First-principles data

Q: What does PBE+D3(BJ) give for monoclinic ScSbTe$_{3}$ [Cm] (at p = 1 GPa)?
A: The calculated VBM–CBM gap is 0.3 eV.

Task: estimate the r²SCAN result for trigonal Cd$_{3}$Hg$_{3}$S$_{5}$Se [P3m1] (-3% (0001) biaxial strain).
Answer: atomic volume 26 A^3/atom

Q: What does optB88-vdW give for orthorhombic Ti$_{2}$Nb$_{3}$CN$_{4}$ [Immm] (-1.2% (010) biaxial strain)?
A: The D(E) averaged from about 0.2 eV below to about 0.2 eV above E$_{F}$ is 0.421 states/eV per atom.

Q: What does LDA give for tetragonal ZnSn$_{3}$O$_{4}$ [P4mm] (at p = 1.5 GPa)?
A: The m$_{e}$* is 0.50 mₑ.

Q: What does r²SCAN give for Ir2P [Fm-3m]?
A: The ΔE$_{f}$ is -0.5 eV per atom.

Q: What does GGA-PBEsol give for tetragonal ordered Sc$_{0.8}$Al$_{0.2}$N [I4/mmm] (at p = 10 GPa)?
A: The atomic volume is 10 A^3/atom.

Q: What does optB86b-vdW give for orthorhombic HfTi$_{2}$TaSi$_{4}$ [Pmmm]?
A: The D(E) averaged from about 0.2 eV below to about 0.2 eV above E$_{F}$ is 0.568 states/eV per atom.

Q: What does PET-OMat-S (machine-learned potential) give for h-TiAl$_{2}$ (uniaxial strain ∥ [001]: +1.5%)?
A: The lowest zone-center optical phonon frequency (negative if imaginary) is 199.3 cm⁻¹.